First-principles data

## diamond cubic Si, Te_Si–As_Si pair, charge +1, atom: Te with 3 Si at 2.59 Å, part of the defect
HSE06 ΔSCF on r2SCAN geometries results
remark: such values missed their lab check, which had only other elements; one k-point can split like atoms by about 0.3 eV
Te 3d BE shift referenced to the tellurium-on-silicon defect with charge +2: -1.01 eV

## tetragonal ZrO2:Sr,Mo (P42/nmc, 3.12% Sr and 3.12% Mo relative to all cations), zero stress, one Zr30SrMoO64 special quasirandom structure (SQS)
r2SCAN+rVV10 results
mean net Bader charge of Sr: 1.59 e
mean net Bader charge of Zr: 2.70 e
mean net Bader charge of Mo: 2.80 e
mean net Bader charge of O: -1.33 e

## clean (110) facet of W, reaction [C2H5O]* + Hf(NEtMe)4 → NEtMe* + [C2H5O]Hf(NEtMe)3 (Hf(NEtMe)4 = tetrakis(ethylmethylamido)hafnium) at a full inhibitor layer of ethanol (bound by EtOH → C2H5O* + ½ H2; 6.7 per nm²), less one molecule per cell,, at a gas pressure of 10 Pa, in a 1.48 nm² simulation cell
transition-state theory on rev-vdW-DF2//r2SCAN+rVV10 results
remark: not checked against measurements; an inhibitor lifts off the surface, over an unknown barrier; from a constrained structure, not a true saddle; the final products' energy is unknown; the reference layer relaxed to a lower form; with estimated vibrations
log10 of the site-normalized net reaction rate in s⁻¹ at 150 °C, with competing channels neglected: -39.5
log10 of the site-normalized net reaction rate in s⁻¹ at 250 °C, with competing channels neglected: -33.3
log10 of the site-normalized net reaction rate in s⁻¹ at 350 °C, with competing channels neglected: -29.1

## ligand redistribution Hf(CH3O)4(g) + Si2H6(g) → HfH(CH3O)3(g) + CH3OSiH2SiH3(g)
transition-state theory with Eckart tunneling on PW6B95-D3(BJ)//ωB97X-D3(BJ) results
remark: not checked against measurements
log10 of the bimolecular rate constant in cm³/(molecule·s) at 100 °C (high-pressure limit): -20.1
log10 of the bimolecular rate constant in cm³/(molecule·s) at 200 °C (high-pressure limit): -18.0
log10 of the bimolecular rate constant in cm³/(molecule·s) at 300 °C (high-pressure limit): -17.1
log10 of the bimolecular rate constant in cm³/(molecule·s) at 400 °C (high-pressure limit): -16.5